Ag2AuSnS4 in I-42m, #121 | DFT-r2SCAN | E_form -0.17 eV atom⁻¹
Sr3Ir3Ga8 in Immm, #71 | DFT-r2SCAN | E_form -0.50 eV atom⁻¹
La6PtAu5 in Immm, #71 | DFT-r2SCAN | ωp 4.31 eV | Fermi-surface rms average of vF 4.92 ×10⁵ m/s | ρ·λ 14.1 ×10⁻¹⁶ Ω m² | plasma frequency along the direction where it is lowest 3.98 eV | max. plasma freq. 4.52 eV | ρλ product along the best axis 13.3 ×10⁻¹⁶ Ω m²
Sr2CrN3 in P-1, #2 | DFT-r2SCAN | hole effective mass mh* at 30° from the (001) normal 2.2 mₑ | m* of holes at 31° from the normal to (100) 6.2 mₑ | hole effective mass at 30° from the b axis 8.3 mₑ
Ba(H2PO2)2 in Ccce | r²SCAN+rVV10 shifted to the HSE06 gap | direct absorption onset at α = 1 μm⁻¹ 7.12 eV | calculated absorption onset relative to the band gap 0.54 eV | direct absorption onset at α = 10 μm⁻¹ 7.59 eV | coefficient of direct absorption for 589 nm light 0.00 per μm | photovoltaic efficiency limit of a 0.5 μm film from direct optical transitions 0.0 %
Sc3Cu2Ga in P-3m1 | DFT-r2SCAN | interband ε2 at 3 eV 9.8 | interband ε2 at 5 eV 11
Gd3Mg3Hg2Zn in P-62m | DFT-r2SCAN | main component Vzz of the EFG tensor at Gd 8.68 ×10²¹ V/m² | (Vxx − Vyy)/Vzz at the Gd site 0.51 | modulus of the gadolinium nuclear quadrupole coupling e²Qq/h 266 MHz | Gd NQR frequency ν_NQR (highest line) 139 MHz | main component Vzz of the EFG tensor at Mg -0.46 ×10²¹ V/m² | (Vxx − Vyy)/Vzz at the Mg site 0.70
BaY4Si5O17 in P21/m | DFT-r2SCAN | modulus of elasticity in shear 53.5 GPa | Young's modulus 139 GPa | transverse contraction ratio 0.30 | density ρ 4.16 g/cm³ | bulk modulus 115 GPa | elastic anisotropy index Aᵁ 0.75
Ti2In2C in R-3m, #166 | DFT-r2SCAN | average volume per atom 17.1 Å³/atom
C15H18N4O2 in P-1 | r²SCAN+rVV10 | calculated smallest valence-to-conduction band separation at the same k-point 3.79 eV
Rb2MnSe2S in P-1, #2 | r²SCAN+rVV10 | magnetic moment per atom 0.00 μ_B/atom
LaPt3Au2 in P6/mmm | DFT-r2SCAN | Re εr at 633 nm wavelength -3.4 | optical dielectric constant (imaginary part, 633 nm) 23
MnSn2SbO8 in Cmmm, #65 | r²SCAN+U | average Bader charge of Mn 1.92 e | average Bader charge of Sn 2.63 e | average Bader charge of Sb 3.12 e | average Bader charge of O -1.29 e
Mn3Fe2Sb(PO4)6 in P1, #1 | r²SCAN+U shifted to the HSE06 gap | index of refraction at 589 nm almost perpendicular to the ab-plane 1.75 | RI at 589 nm (vibration direction 7° from b) 1.91 | refractive index for 589 nm light polarised at an angle of 7° to the a-axis 1.98
La2PtZn4Ge3 in P-4m2, #115 | DFT-r2SCAN | La 5d projected DOS at the Fermi level (states/eV per La atom) 0.71 | La 4f projected DOS at the Fermi level (states/eV per La atom) 0.090 | Pt 5d projected DOS at the Fermi level (states/eV per Pt atom) 0.23 | Zn 3d projected DOS at the Fermi level (states/eV per Zn atom) 0.013 | Ge 4s projected DOS at the Fermi level (states/eV per Ge atom) 0.026 | Ge 4p projected DOS at the Fermi level (states/eV per Ge atom) 0.26
Na3AgS2 in Ibam, #72 | DFT-r2SCAN | 44 component of the elastic stiffness tensor in Voigt notation 13.3 GPa | 55 component of the elastic stiffness tensor in Voigt notation 14.6 GPa | 66 component of the elastic stiffness tensor in Voigt notation 23.6 GPa
ordered Rb0.5K0.5ReO4 in C2/m, #12 | DFT-r2SCAN | E_form -2.01 eV atom⁻¹
BaNi2Cu3 in Cmcm | DFT-r2SCAN | interband ε2 at 3 eV 11 | interband ε2 at 5 eV 5.5
PaI2Br in Imm2, #44 | r²SCAN+rVV10 | absolute value of the spin moment μS at the Pa site (SOC included) 1.45 μ_B
Ti2AgN in R-3m, #166 | DFT-r2SCAN | bulk resistivity times mean free path along the axis where the product is largest 60.9 ×10⁻¹⁶ Ω m²
Li4Ca(BO3)2 in Pnnm, #58 | DFT-r2SCAN | CBM effective mass 0.64 mₑ
YSc2Rh4Zn in R-3m | DFT-r2SCAN | L* value 73 | colour parameter a* 5 | b* (CIELAB color) 6 | C* value in CIELAB color space 7
C10H5F3N4S in P-1 | r²SCAN+rVV10 | 45 component of the elastic stiffness tensor in Voigt notation -4.9 GPa | 46 component of the elastic stiffness tensor in Voigt notation -0.1 GPa | 56 component of the elastic stiffness tensor in Voigt notation 0.6 GPa
Mg6Pd2Pt in P-3m1, #164 | DFT-r2SCAN | dNN(Mg–Pt) 2.58 Å | dNN(Mg–Pd) 2.69 Å
Sr2YPaAs4 in P2/m | r²SCAN+rVV10 | energy offset between the first and second valence bands 0.03 eV
CoPa6Br15 in Im-3m | r²SCAN+U+rVV10 | main component Vzz of the EFG tensor at Co 2.09 ×10²¹ V/m² | (Vxx − Vyy)/Vzz at the Co site 0.01 | modulus of the cobalt nuclear quadrupole coupling e²Qq/h 21.3 MHz | Co NQR frequency ν_NQR (highest line) 4.56 MHz
MgZr2 in Cmcm, #63 | DFT-r2SCAN | Re εr at 633 nm wavelength -3.5 | optical dielectric constant (imaginary part, 633 nm) 21
TmPdZn in P-62m, #189 | DFT-r2SCAN | dNN(Pd–Zn) 2.62 Å | dNN(Tm–Pd) 2.89 Å
antiperovskite Co3PdN | DFT-r2SCAN | optical absorption per unit volume of a small spherical particle in water between 400 and 700 nm 15 μm²/μm³ | optical absorption per unit volume of a small spherical particle in water between 700 and 1350 nm 4.1 μm²/μm³
Hf3Zr6O in Cmc21, #36 | DFT-r2SCAN | bulk resistivity times mean free path along the axis where the product is largest 44.5 ×10⁻¹⁶ Ω m²
Mn2CuSn2 in Pmma, #51 | DFT-r2SCAN | main component Vzz of the EFG tensor at Cu 2.12 ×10²¹ V/m² | (Vxx − Vyy)/Vzz at the Cu site 0.66 | modulus of the copper nuclear quadrupole coupling e²Qq/h 11.3 MHz | Cu NQR frequency ν_NQR (highest line) 6.03 MHz
Fe4Co in C2/m | DFT-r2SCAN | site-projected magnetic moment of Co 1.99 μ_B